Relaxed structures from a DFT study of these cases:
- solid Ta(C5H15N2Si)2(NHtBu)(NtBu) (C5H15N2Si has SMILES CN(C)[N-][Si](C)(C)C); molecular crystal, hypothetical packing copied from the Nb analogue, an ordered model of a disordered crystal
- gaseous Ta(C5H15N2Si)2(NHtBu)(NtBu) (C5H15N2Si has SMILES CN(C)[N-][Si](C)(C)C); hypothetical packing copied from the Nb analogue, an ordered model of a disordered crystal

They can include metastable forms, forms that only their symmetry keeps from distorting, and reference structures, such as a clean host or a free molecule. Many lattices were held, and may come from another functional.

The crystal (TaSi2C18H49N6), relaxed in rev-vdW-DF2 with the lattice free:
{"group": "P2_1/c", "cell": {"a": 8.914, "b": 29.853, "c": 12.072, "beta": 121.19}, "sites": [["C", "4e", 0.0393, 0.0573, 0.0185], ["C", "4e", 0.0695, 0.1512, 0.3218], ["C", "4e", 0.0774, 0.5566, 0.2506], ["C", "4e", 0.1215, 0.7311, 0.5095], ["C", "4e", 0.1529, 0.6175, 0.9721], ["C", "4e", 0.1653, 0.7301, 0.7259], ["C", "4e", 0.1679, 0.1317, 0.0574], ["C", "4e", 0.2299, 0.549, 0.8919], ["C", "4e", 0.2526, 0.6002, 0.9084], ["C", "4e", 0.2708, 0.1895, 0.7517], ["C", "4e", 0.286, 0.053, 0.6209], ["C", "4e", 0.3302, 0.6379, 0.3533], ["C", "4e", 0.3426, 0.0621, 0.8465], ["C", "4e", 0.3673, 0.2332, 0.5657], ["C", "4e", 0.4287, 0.0531, 0.7659], ["C", "4e", 0.4474, 0.6117, 0.9957], ["C", "4e", 0.4729, 0.2205, 0.3172], ["C", "4e", 0.4829, 0.5066, 0.6966], ["H", "4e", 0.0119, 0.6097, 0.9114], ["H", "4e", 0.0212, 0.2353, 0.0352], ["H", "4e", 0.0237, 0.7352, 0.6855], ["H", "4e", 0.0508, 0.6282, 0.7429], ["H", "4e", 0.0555, 0.1519, 0.4075], ["H", "4e", 0.0559, 0.0443, 0.2825], ["H", "4e", 0.0654, 0.186, 0.2902], ["H", "4e", 0.0852, 0.5396, 0.5165], ["H", "4e", 0.0897, 0.5403, 0.8309], ["H", "4e", 0.0947, 0.0479, 0.9587], ["H", "4e", 0.0963, 0.554, 0.1674], ["H", "4e", 0.1333, 0.0479, 0.1204], ["H", "4e", 0.1364, 0.1675, 0.0441], ["H", "4e", 0.1423, 0.2064, 0.7018], ["H", "4e", 0.1468, 0.7118, 0.4434], ["H", "4e", 0.1679, 0.6541, 0.986], ["H", "4e", 0.1717, 0.534, 0.3272], ["H", "4e", 0.1798, 0.0292, 0.6006], ["H", "4e", 0.181, 0.7352, 0.0253], ["H", "4e", 0.2007, 0.1376, 0.3536], ["H", "4e", 0.2024, 0.6016, 0.0673], ["H", "4e", 0.2177, 0.7093, 0.8135], ["H", "4e", 0.2285, 0.0866, 0.5898], ["H", "4e", 0.2299, 0.7366, 0.2495], ["H", "4e", 0.2345, 0.1225, 0.0051], ["H", "4e", 0.2368, 0.0378, 0.8225], ["H", "4e", 0.2396, 0.2494, 0.0145], ["H", "4e", 0.2551, 0.1564, 0.7066], ["H", "4e", 0.2575, 0.1246, 0.1617], ["H", "4e", 0.283, 0.5319, 0.986], ["H", "4e", 0.2866, 0.0961, 0.8275], ["H", "4e", 0.2985, 0.5364, 0.8441], ["H", "4e", 0.3101, 0.1842, 0.8537], ["H", "4e", 0.3422, 0.0433, 0.5618], ["H", "4e", 0.3445, 0.2039, 0.2776], ["H", "4e", 0.3446, 0.6381, 0.2679], ["H", "4e", 0.351, 0.6723, 0.3919], ["H", "4e", 0.3534, 0.2018, 0.5137], ["H", "4e", 0.3819, 0.506, 0.5926], ["H", "4e", 0.4195, 0.0008, 0.2523], ["H", "4e", 0.4206, 0.52, 0.2842], ["H", "4e", 0.435, 0.6169, 0.4286], ["H", "4e", 0.4411, 0.0592, 0.9506], ["H", "4e", 0.4452, 0.6987, 0.2039], ["H", "4e", 0.4621, 0.2453, 0.058], ["H", "4e", 0.4637, 0.6479, 0.0154], ["H", "4e", 0.4673, 0.7223, 0.0773], ["H", "4e", 0.4803, 0.1023, 0.5519], ["H", "4e", 0.4953, 0.0937, 0.4109], ["N", "4e", 0.0048, 0.1058, 0.0055], ["N", "4e", 0.1144, 0.6214, 0.4565], ["N", "4e", 0.1822, 0.6223, 0.7818], ["N", "4e", 0.1906, 0.706, 0.6309], ["N", "4e", 0.3683, 0.6901, 0.6814], ["N", "4e", 0.4415, 0.5869, 0.7076], ["Si", "4e", 0.1087, 0.6161, 0.3109], ["Si", "4e", 0.4409, 0.2227, 0.7403], ["Ta", "4e", 0.2661, 0.6278, 0.6539]]}

A free molecule (18 C, 49 H, 6 N, 2 Si and 1 Ta atoms), relaxed in rev-vdW-DF2:
76
pbc="F F F"
H 0.359 -1.301 2.697
H 4.009 0.724 -0.513
H 4.206 1.885 -1.856
H 3.293 0.369 -2.107
H 1.625 3.497 0.384
H 2.997 2.522 0.978
H 3.245 3.707 -0.336
H 0.628 3.055 -1.892
H 1.317 1.801 -2.954
H 2.239 3.297 -2.628
H 2.863 -1.306 0.023
H 2.458 -2.976 0.506
H 4.029 -2.266 0.981
H 3.049 0.506 1.87
H 4.157 -0.536 2.816
H 2.653 0.084 3.557
H 1.891 -2.264 4.126
H 1.788 -3.507 2.845
H 3.38 -2.929 3.411
H -1.492 -4.033 -0.262
H -1.865 -3.49 1.404
H -0.194 -3.33 0.786
H -3.119 -0.692 -0.592
H -3.576 -1.954 0.592
H -3.278 -2.411 -1.111
H -3.052 0.947 3.111
H -1.781 -0.153 3.736
H -2.676 -0.58 2.241
H 0.131 2.521 2.075
H -0.077 1.636 3.617
H -1.356 2.772 3.063
H 1.399 -0.49 -3.102
H -0.202 -0.09 -3.768
H 0.803 -1.341 -4.553
H 1.911 -3.27 -1.827
H 1.235 -4.069 -3.268
H 0.591 -4.452 -1.655
H -2.257 -3.754 -2.772
H -1.512 -3.333 -4.326
H -2.56 -2.154 -3.501
H -4.768 1.677 0.706
H -4.831 3.413 0.309
H -4.166 2.886 1.867
H -1.644 4.523 1.278
H -2.228 4.973 -0.338
H -0.644 4.183 -0.157
H -3.257 1.238 -2.007
H -1.639 1.942 -2.243
H -3.089 2.973 -2.374
N 1.29 0.93 -0.376
N 0.911 -1.163 1.845
N -0.642 -1.437 -0.979
N -1.615 1.18 0.651
C 3.509 1.172 -1.385
C 2.542 2.967 0.081
C 1.561 2.549 -2.186
C 2.959 -2.05 0.829
C 3.098 -0.294 2.622
C 2.347 -2.621 3.187
C 2.206 1.877 -0.958
C 2.316 -1.52 2.117
C -1.256 -3.276 0.512
C -2.96 -1.737 -0.296
C -2.248 0.244 2.821
C -0.6 2.034 2.733
C 0.505 -0.914 -3.582
C 0.98 -3.637 -2.286
C -1.795 -2.93 -3.339
C -4.225 2.631 0.796
C -1.676 4.201 0.225
C -2.64 2.131 -1.822
N -1.547 -1.916 0.051
N -1.227 0.918 2.009
Si -0.259 -2.232 -2.495
Si -2.515 2.524 0.009
Ta -0.013 -0.08 0.377

A free molecule (18 C, 49 H, 6 N, 2 Si and 1 Ta atoms), relaxed in rev-vdW-DF2:
76
pbc="F F F"
H -1.64 1.199 -2.175
H 2.714 2.862 0.741
H 2.643 3.524 2.401
H 1.268 3.756 1.284
H 3.23 0.573 1.7
H 3.136 1.217 3.366
H 2.13 -0.181 2.882
H 1.05 2.484 4.111
H 0.028 1.095 3.647
H -0.314 2.71 2.98
H -1.969 4.487 0.342
H -1.02 3.077 0.91
H -2.764 2.903 0.601
H 0.583 3.47 -1.07
H -0.421 4.839 -1.639
H -0.067 3.472 -2.735
H -2.538 3.075 -3.133
H -3.639 2.825 -1.745
H -2.937 4.437 -2.057
H -3.351 0.041 -0.703
H -3.942 -1.66 -0.525
H -3.469 -1.031 -2.132
H -0.527 -2.994 -1.191
H -1.834 -2.821 -2.401
H -2.206 -3.511 -0.789
H 1.499 -0.904 -4.018
H 0.446 0.552 -4.006
H -0.15 -0.994 -3.313
H 2.784 1.127 -1.217
H 2.134 1.845 -2.724
H 3.221 0.417 -2.815
H 0.018 -1.04 3.169
H -0.13 -2.802 2.987
H -1.056 -1.957 4.258
H -2.685 0.688 2.687
H -3.636 -0.49 3.633
H -4.094 -0.115 1.953
H -3.939 -3.18 1.211
H -3.476 -3.492 2.894
H -2.443 -4.081 1.574
H 1.666 -3.844 -2.682
H 3.366 -4.207 -2.293
H 2.974 -2.859 -3.378
H 4.709 -1.063 -1.622
H 4.985 -2.345 -0.426
H 4.309 -0.784 0.093
H 1.048 -3.615 0.462
H 2.033 -2.498 1.432
H 2.764 -3.986 0.775
N 0.69 1.12 1.011
N -1.325 1.535 -1.257
N -1.358 -1.176 0.495
N 1.317 -1.036 -1.169
C 2.051 3.05 1.601
C 2.55 0.778 2.541
C 0.491 2.023 3.281
C -1.842 3.396 0.254
C -0.286 3.745 -1.688
C -2.734 3.355 -2.083
C 1.424 1.729 2.089
C -1.536 2.993 -1.193
C -3.237 -0.993 -1.056
C -1.591 -2.767 -1.328
C 0.731 -0.352 -3.445
C 2.421 0.905 -2.227
C -0.687 -1.882 3.222
C -3.237 -0.265 2.63
C -3.079 -3.242 1.895
C 2.647 -3.39 -2.469
C 4.297 -1.533 -0.715
C 2.052 -3.173 0.562
N -1.843 -1.403 -0.851
N 1.237 0.04 -2.124
Si -2.1 -1.633 2.015
Si 2.564 -2.234 -0.98
Ta -0.111 0.19 -0.318
